{"compound": "β-Si3N4(0001) functionalized with NH2 at 6.0/nm² and NH at 6.0/nm²", "system": "band of the symmetric Si-Cl stretch of Cl bonded to Si (mixed with the skeletal bend at Si bonded to C, two Cl and N; one mode per cell) at the reacting site after the step N-H* + Si(nPr)Cl3 → N-Si(nPr)Cl2* + HCl, simulation cell of 1.5 nm²", "method": "PBEsol", "remark": "not checked against measurements; the product may have lower forms; less sure, as it couples to atoms that were held", "IR band intensity per simulation cell (electric field along the surface normal) [km/mol]": 12}
{"compound": "hydroxylated monoclinic HfO2(-111) slab carrying 2.3 bridging and 2.3 terminal OH groups per square nanometer", "system": "band of the skeletal bend at C bonded to C and two O (mixed with the skeletal bend at C bonded to C and three F; one mode per cell) at the reacting site after the step OH* + CF3COOH → O2CCF3* + H2O, simulation cell of 1.3 nm²", "method": "rev-vdW-DF2", "remark": "not checked against measurements; the product may have lower forms", "IR band intensity per simulation cell (electric field along the surface normal) [km/mol]": 1.2}